Q: What does GGA-PBEsol give for HfNbCN (I41md)?
A: The bulk elastic modulus is 288 GPa.

Q: What does SevenNet-l3i5 (machine-learned potential) give for Ge2LaPt2Zr (P-3m1)?
A: The minimum optical phonon frequency ω_min at the Γ point (imaginary modes negative) is -56.63 1/cm.